When Re(0001) on top of Li-terminated LiAlO₂(101) is calculated with r2SCAN+rVV10 (remark: this method failed a lab check: a work of adhesion's change between two substrates), the interfacial work of separation is 0.84 J/m², the W_adh (upper limit 2 × metal surface energy) is 0.84 J/m² and the equilibrium contact angle is 138 deg.
We ran r2SCAN+rVV10 on cubic Ir(100) covered by cubic C(100), which rearranged (remark: an idealized interface; this method failed its lab check) and found that its ion-clamped inverse interfacial capacitance Ci⁻¹ is -1.9 m²/F and its added EOT (electronic response only) is -0.6 Å.